Simulation summary

We ran TASK on r2SCAN geometries on AlSb (F-43m) with Si on 3.12% of the Sb sites (5.4×10²⁰ cm⁻³) (periodic array of neutral dopants, at the undoped r2SCAN+rVV10 lattice, no spin-orbit coupling) (remark: not checked against measurements) and found that its EV(doped) − EV(undoped) with the host cores aligned is 0.076 eV, its remaining spectral weight at the top of the valence band is 99 %, its fraction of the valence band edge state on silicon is 2.3 %, its shift of the conduction band minimum on doping, referenced to the host atomic cores is 0.038 eV, its conduction-band-edge spectral weight after doping is 99 % and its fraction of the conduction band edge state on silicon is 0.7 %. We ran r²SCAN on 1.4×10²¹ cm⁻³ Cd-doped GaAlAs2 (P-4m2 host, Ga-site dopant fraction 12.5%) (ordered alloy, periodic array of neutral dopants, at the undoped r2SCAN lattice, no spin-orbit coupling) (remark: not checked against measurements) and found that its EV(doped) − EV(undoped) with the host cores aligned is 0.172 eV, its remaining spectral weight at the top of the valence band is 89 %, its fraction of the valence band edge state on cadmium is 5.1 %, its shift of the conduction band minimum on doping, referenced to the host atomic cores is 0.200 eV, its conduction-band-edge spectral weight after doping is 90 % and its fraction of the conduction band edge state on cadmium is 2.7 %.